Relaxed structures from a DFT study of the reaction B-O + HCl → B-Cl + H-O of one molecule with one B-O bond in borosilicate glass with four B to 15 Si (modelled as Si30B8O72)

They can include metastable forms, forms that only their symmetry keeps from distorting, and reference structures, such as a clean host or a free molecule. Many lattices were held, and may come from another functional. Learned potentials proposed many of the starting structures, and made any amorphous part.

A cell of the film with the gas or its products, at a minimum along the reaction's path (8 B, 1 Cl, 1 H, 72 O and 30 Si atoms), relaxed in r2SCAN+rVV10:
112
Lattice="11.5515 0.1572 -0.0974 0.1577 11.8172 0.1142 -0.0971 0.1138 11.9483" pbc="T T T"
O 3.34 4.472 0.151
Si 1.043 6.88 0.245
Si 0.245 3.884 0.256
B 3.514 5.819 0.252
B 1.636 10.558 0.408
O 7.445 10.272 0.511
Si 8.79 11.15 0.465
O 0.349 10.925 0.645
O 7.227 4.541 0.652
O 2.541 6.603 0.817
O 4.945 9.639 0.873
O 8.348 0.819 0.952
O 2.324 9.789 1.308
O 0.129 7.603 1.374
O 9.849 10.434 1.464
B 11.15 10.797 1.653
O 0.437 3.796 1.867
Si 3.794 10.075 1.903
O 3.872 11.686 2.145
Si 6.915 4.185 2.193
O 6.165 0.681 2.413
Si 7.694 1.206 2.386
O 5.309 4.128 2.421
O 7.647 2.799 2.594
O 9.765 6.731 2.816
Si 11.28 7.301 2.788
O 0.132 10.749 2.997
Si 4.703 0.606 3.079
O 7.545 5.344 3.103
O 2.741 4.241 3.169
Si 1.136 4.415 3.208
O 0.783 5.995 3.312
O 4.024 9.34 3.333
O 8.582 0.481 3.511
O 4.093 2.033 3.45
Si 4.198 3.639 3.498
Si 8.917 5.776 3.811
O 11.353 8.505 3.853
O 9.834 4.484 4.159
Si 11.242 10.069 4.221
O 4.936 11.503 4.524
O 0.551 3.743 4.57
O 9.765 10.458 4.739
B 8.922 11.543 4.742
Si 4.413 9.988 4.779
O 4.694 4.072 4.964
B 10.887 4.259 5.019
O 8.524 6.546 5.174
O 5.592 9.16 5.484
O 0.739 10.274 5.481
O 3.083 10.016 5.7
B 1.952 10.758 5.819
Cl 10.607 1.523 5.942
O 8.201 11.837 5.861
H 0.307 0.983 5.997
O 1.837 0.241 6.199
O 10.749 4.494 6.348
O 6.822 4.82 6.309
Si 5.459 3.979 6.379
Si 7.738 6.128 6.531
O 5.901 2.462 6.733
O 6.747 7.303 6.949
Si 6.273 8.825 6.911
O 4.256 0.474 7.172
O 7.584 9.71 7.232
O 2.599 2.558 7.288
Si 2.729 0.949 7.368
Si 8.065 11.242 7.359
O 4.406 4.487 7.503
O 1.807 5.059 7.518
Si 10.338 5.206 7.726
O 8.851 5.835 7.663
Si 5.539 1.273 7.756
O 6.757 0.277 7.984
Si 2.934 4 7.973
B 1.207 6.171 8.044
O 11.4 6.413 8.009
O 5.129 9.052 8.029
O 9.374 11.405 8.285
O 1.975 7.197 8.513
O 2.199 0.443 8.798
O 10.415 4.165 8.961
O 1.353 9.773 8.992
O 5.112 1.854 9.202
Si 9.74 0.29 9.533
Si 4.988 8.537 9.548
O 9.384 1.857 9.644
O 2.88 3.92 9.581
O 5.491 6.99 9.588
Si 1.934 8.386 9.603
Si 1.413 11.236 9.712
O 11.493 11.992 9.683
O 3.461 8.665 10.038
Si 9.577 3.387 10.104
O 8.1 4.02 10.223
O 5.65 4.814 10.44
O 5.955 9.419 10.478
B 5.233 6.099 10.573
Si 5.105 1.574 10.797
O 1.047 7.957 10.895
O 9.217 11.354 10.899
Si 2.785 3.401 11.104
Si 6.812 3.975 11.174
O 2.102 11.04 11.17
O 5.471 11.855 11.293
O 3.682 2.091 11.359
O 6.296 2.463 11.436
O 1.254 3.064 11.472
O 10.291 3.573 11.559
O 4.515 6.539 11.668
O 0.296 5.563 11.759
Si 5.896 10.37 11.769

A cell of the film after the reaction (8 B, 1 Cl, 1 H, 72 O and 30 Si atoms), relaxed in r2SCAN+rVV10:
112
Lattice="11.5515 0.1572 -0.0974 0.1577 11.8172 0.1142 -0.0971 0.1138 11.9483" pbc="T T T"
Si 0.252 3.93 0.278
O 3.398 4.546 0.329
B 3.551 5.901 0.362
Si 1.101 6.934 0.406
O 7.227 10.368 0.488
Si 8.669 11.072 0.46
O 4.721 9.667 0.589
B 1.511 10.645 0.558
O 7.163 4.525 0.69
O 0.149 10.62 0.652
O 8.456 0.742 1.007
O 2.596 6.665 0.983
O 9.614 10.156 1.408
O 2.299 10.087 1.515
O 0.204 7.58 1.6
B 10.938 10.412 1.625
Si 3.875 10.187 1.848
O 0.382 3.702 1.876
O 4.313 11.726 2.134
Si 6.93 4.111 2.223
Si 7.973 1.195 2.485
O 5.336 3.996 2.487
O 7.803 2.789 2.554
O 6.527 0.577 2.785
O 9.82 6.43 2.762
Si 11.291 7.085 2.922
O 11.472 10.4 2.863
O 2.7 3.889 3.121
Si 1.122 4.197 3.231
O 7.525 5.256 3.172
O 4.203 9.319 3.185
Si 5 0.518 3.262
O 0.824 5.789 3.432
O 9.039 0.585 3.548
Si 4.211 3.522 3.556
O 4.394 1.931 3.703
Si 8.923 5.637 3.849
Cl 1.9 0.126 4.016
O 11.134 8.173 4.106
O 9.784 4.345 4.327
Si 11.125 9.776 4.302
O 0.49 3.452 4.543
O 5.138 11.319 4.636
Si 4.543 9.816 4.697
B 9.109 11.622 4.787
O 9.767 10.417 4.893
O 4.468 4.229 4.978
B 10.884 4.025 5.078
O 8.568 6.524 5.154
B 1.993 10.459 5.157
O 5.644 8.87 5.386
O 0.781 9.946 5.429
O 3.134 9.837 5.529
O 8.197 0.239 5.718
H 0.943 1.274 5.865
O 6.696 4.915 6.158
Si 5.332 4.099 6.334
O 10.863 4.096 6.435
Si 7.763 6.071 6.493
O 5.708 2.547 6.592
O 1.095 0.822 6.706
Si 6.362 8.784 6.841
O 7.587 9.822 7.022
O 3.824 0.727 7.068
O 6.993 7.334 7.086
Si 7.933 11.38 7.248
O 1.895 5.392 7.538
O 8.824 5.471 7.542
O 6.402 0.24 7.626
Si 2.372 1.267 7.583
Si 5.248 1.339 7.559
O 2.472 2.873 7.623
O 4.426 4.66 7.552
Si 10.346 4.978 7.693
O 11.254 6.312 7.873
O 5.164 9.038 7.895
B 1.049 6.344 8.027
Si 2.948 4.324 8.113
O 9.114 11.631 8.32
O 1.561 7.48 8.552
O 2.115 0.63 9.039
O 10.459 4.064 9.017
O 5.044 1.923 9.055
O 1.179 9.971 9.268
Si 4.928 8.595 9.424
O 5.38 7.038 9.54
Si 9.555 0.382 9.599
O 11.159 0.378 9.638
O 2.929 4.387 9.73
Si 1.809 8.557 9.704
O 9.132 1.921 9.828
O 3.398 8.778 9.879
Si 1.258 11.458 9.91
Si 9.53 3.438 10.182
O 8.132 4.233 10.282
O 5.911 9.506 10.318
O 5.634 4.906 10.464
Si 5.084 1.673 10.647
B 5.173 6.18 10.563
O 9.088 11.295 10.892
Si 2.833 3.604 11.148
O 1.12 8.055 11.096
O 5.377 11.943 11.129
Si 6.801 4.053 11.162
O 3.714 2.271 11.254
O 6.336 2.504 11.263
O 1.298 3.203 11.445
O 1.937 11.326 11.386
O 10.3 3.617 11.601
Si 5.755 10.45 11.608
O 4.475 6.639 11.662
O 0.328 5.636 11.892
